Ho₂CdS₄ (Fd3̄m), T = 300 K; r²SCAN+rVV10; phonon frequency at which cumulative κ_lat reaches 50% of the total 27 cm⁻¹; phonon frequency at which cumulative κ_lat reaches 90% of the total 94 cm⁻¹
B2 VRu, T = 600 K; r2SCAN; phonon frequency at which cumulative κ_lat reaches 50% of the total 119 cm⁻¹; phonon frequency at which cumulative κ_lat reaches 90% of the total 225 cm⁻¹